DFT results

| compound | space group | case | functional | result |
|---|---|---|---|---|
| CuAu-ordered GaAlN2 | P-4m2 | - | GGA-PBEsol | a-axis length 3.142 Å; unit-cell edge length c 4.424 Å |
| ScIn2AlO6 | R3 | Pb on the Sc site, substituted fraction x = 1/4 | GGA-PBEsol | a-axis length 5.325 Å; unit-cell edge length c 14.04 Å; mean distance between the dopant and its 6 nearest neighbours 2.303 Å; ΔV_atom/V_atom 1.725 % |
| Ga5PAs4 | R3m | - | GGA-PBEsol | a-axis length 3.971 Å; unit-cell edge length c 48.62 Å; density 5.095 g/cc; average nearest-neighbor distance 2.419 Å; minimum interatomic distance 2.358 Å |
| Ba2LiInO4 | P4/mmm | La on the Ba site, 12.5% La-doped | GGA-PBEsol | a-axis length 4.170 Å; unit-cell edge length c 8.108 Å; mean distance between the dopant and its 8 nearest neighbours 2.621 Å; ΔV_atom/V_atom -0.556 % |
| Si3Ge3N8 | Pm | Bi on the Si site (site 3 of 3), substituted fraction x = 1/6 | GGA-PBEsol | a-axis length 7.954 Å; length of lattice vector b 3.082 Å; unit-cell edge length c 8.022 Å; mean distance between the dopant and its 4 nearest neighbours 2.133 Å |
| In2GaP3 | P3m1 | Pb on the Ga site (site 1 of 2), substituted fraction x = 1/6 | GGA-PBEsol | a-axis length 4.094 Å; unit-cell edge length c 19.94 Å; mean distance between the dopant and its 4 nearest neighbours 2.694 Å; ΔV_atom/V_atom 2.425 % |
| KNO3 | R3m | Na substituting for K, 1 in 7 | r²SCAN | a-axis length 5.391 Å; unit-cell edge length c 8.622 Å; mean distance between the dopant and its 9 nearest neighbours 2.674 Å; ΔV_atom/V_atom -3.021 % |
| WSeTe | P-6m2 | - | r2SCAN+D3(BJ) | a-axis length 3.409 Å; unit-cell edge length c 13.63 Å |
| Pb2Sn4S3Se3 | Pm | Sb on the Sn site (site 2 of 4), 25% Sb-doped | GGA-PBE | a-axis length 7.252 Å; length of lattice vector b 4.247 Å; unit-cell edge length c 10.61 Å; mean distance between the dopant and its 6 nearest neighbours 2.943 Å; ΔV_atom/V_atom -0.602 % |
| LiMnAs | P4/nmm | Cu on the Li site, substituted fraction x = 1/8 | GGA-PBEsol | a-axis length 4.049 Å; unit-cell edge length c 5.975 Å; mean distance between the dopant and its 10 nearest neighbours 2.741 Å; ΔV_atom/V_atom -1.703 % |
| Al3N2P | Imm2 | - | GGA-PBE | a-axis length 3.340 Å; length of lattice vector b 10.14 Å; unit-cell edge length c 4.719 Å; density 2.906 g/cc; average nearest-neighbor distance 1.985 Å; average distance d_avg from P to the 4 nearest atoms 2.316 Å |
| TaSnSe4 | P-3m1 | As on the Se site (next to 3 Sn), substituted fraction x = 1/16 | PBE+D3(BJ) | a-axis length 3.624 Å; unit-cell edge length c 12.19 Å; mean distance between the dopant and its 3 nearest neighbours 2.671 Å; ΔV_atom/V_atom -0.528 % |